DFT results

MgHg3Te4 (space group P-43m), (110) surface | r2SCAN+rVV10 | E<sub>surf</sub> 0.31 J m⁻²
Ba<sub>3</sub>Sr<sub>3</sub>Sb<sub>2</sub>N<sub>2</sub> (space group P6<sub>3</sub>/mmc), (10-10)-oriented surface | r2SCAN+rVV10 (remark: may be polar) | E<sub>surf</sub> 0.76 J m⁻²
pseudobrookite-type Ga<sub>2</sub>TiO<sub>5</sub>, (043)-oriented surface | r2SCAN meta-GGA | E<sub>surf</sub> 1.01 J m⁻²
YNiIn<sub>2</sub> (space group Cmcm), (021)-oriented surface, non-spin-polarized | r2SCAN meta-GGA | E<sub>surf</sub> 1.16 J m⁻²
Ca<sub>2</sub>CdSe<sub>3</sub> (space group Cc), (101)-oriented surface | r2SCAN+rVV10 | E<sub>surf</sub> 0.54 J m⁻²
Nb<sub>5</sub>Bi (space group P4<sub>2</sub>/mmc), (101)-oriented surface | r2SCAN meta-GGA | E<sub>surf</sub> 1.95 J m⁻²
PbPtTe (space group P2<sub>1</sub>3), (110)-oriented surface | r2SCAN meta-GGA | E<sub>surf</sub> 0.61 J m⁻²
Sc<sub>3</sub>MgN (space group Pm-3m), (210)-oriented surface | r2SCAN meta-GGA | E<sub>surf</sub> 1.63 J m⁻²
Ca<sub>2</sub>AgGa<sub>7</sub> (space group P-4m2), (112)-oriented surface | r2SCAN meta-GGA | E<sub>surf</sub> 0.79 J m⁻²
LuGaO<sub>3</sub> (space group P6<sub>3</sub>cm), (21-30)-oriented surface | r2SCAN meta-GGA | E<sub>surf</sub> 1.17 J m⁻²
Ba2Sc2O5 (space group Ima2), (110) surface | r2SCAN meta-GGA | E<sub>surf</sub> 1.03 J m⁻²
Ni<sub>3</sub>Sn<sub>4</sub> (space group C2/m), (20-1)-oriented surface, non-spin-polarized | r2SCAN meta-GGA | E<sub>surf</sub> 1.04 J m⁻²
Pb4Zr3TiO12 (space group Pm), (100) surface | r2SCAN meta-GGA | E<sub>surf</sub> 0.94 J m⁻²
ZrNb<sub>3</sub>N<sub>4</sub> (space group Pm-3m), (310)-oriented surface | r2SCAN meta-GGA (remark: perhaps lowered by a distortion) | E<sub>surf</sub> 1.69 J m⁻²
CsCl-type MgPd (space group Pm-3m), (110)-oriented surface | r2SCAN meta-GGA | E<sub>surf</sub> 1.19 J m⁻²
Bi3O3S (space group R-3), (10-14) surface | r2SCAN meta-GGA | E<sub>surf</sub> 0.24 J m⁻²